Simulation summary

Task: estimate the harmonic transition-state theory on optB88-vdW//rev-vdW-DF2 result for the loss of one Cl atom from adsorbed MoCl5 to the Mo(321) surface, leaving MoCl4* and Cl*, at a boron precoverage of 16.2 atoms per nm² (surface cell area 1.11 nm²) (remark: the same calculation in rev-vdW-DF2 missed its lab check on clean surfaces' barriers; the search may have missed a lower arrangement of the layer; may be too fast, as any rise to the separated fragments isn't counted).
Answer: base-10 logarithm of the reactive sticking coefficient at 300 °C 0.0

Task: estimate the harmonic transition-state theory on rev-vdW-DF2 result for HCOOH* → HCOO* + H* on Ru(0001) precovered with 2.9 PF3/nm² (surface cell area 1.02 nm²) (remark: this method missed its lab check on clean surfaces' barriers; any barrier to entering the layer is left out).
Answer: base-10 logarithm of the reaction probability per incident gas molecule at 300 °C, if not blocked by the layer 0.0